First-principles data

With PBE+D3(BJ), we obtain for Al2BiPO8 in P222 an E_form of -1.8 eV atom⁻¹.